crystal; space group; system; functional; remark; calculated bandgap energy [eV]; experiment
In₂AlGaO₆; No. 164; 2 + 2 superlattice; HSE06@PBE; -; 3.3; -
SnSeTe; -; 2D sheet, two layers, parallel, Te over Se; LDA (VWN); -; 0.0; -
NbNBr; -; 2D sheet; LDA; -; 0.0; -
InSe; -; 2D sheet, two layers, turned 180°, Se over Se; PBE+D3(BJ); -; 1.2; -
PbMgSe2; P63mc; -; HSE06@PBE; -; 1.9; -
GeSe2; -; sheet, two layers, turned 180°, Se over Se; LDA (VWN)+SOC; -; 0.0; -
tetragonal BaO₂; No. 139; -; GW (G0W0 from PBE); -; 3.9; -
Ti2AlSb; Pmmm; -; LDA; -; 0.0; -
Ga2TeSe; -; sheet, two layers, turned 180°, Se over Ga; GLLB-SC; -; 1.6; -
AsSbSe₂Te; -; 2D sheet, two layers, turned 180°, Se over Te; HSE03; doubtful: the k-points may have missed a band edge, or a crossing of bands; 0.7; -
Al₂PAs; No. 115; -; HSE06@PBE; -; 1.9; -
Nb₂PSbS₂; No. 8; -; revPBE; -; 0.0; -
WSTe; -; sheet, two layers, parallel, S over Te; HSE06; -; 0.5; -
TaSe₂; -; 2D sheet, two layers, parallel, Se over Se; PBE+D3(BJ); -; 0.0; -
ScInGa₂O₆; No. 164; 1 + 1 superlattice; HSE06; -; 4.0; -
layered hexagonal ScN; -; -; HSEsol; -; 1.4; ScN (Fm-3m): band gap 0.9 eV